Calculated properties

r²SCAN predicts that Ba3ZrO5 (space group P4/mmm, #123) has a mean atomic volume of 18.2 Å^3/atom.

r²SCAN gives CdFe2Te4 (space group I-4) a formation energy of -0.15 eV atom⁻¹.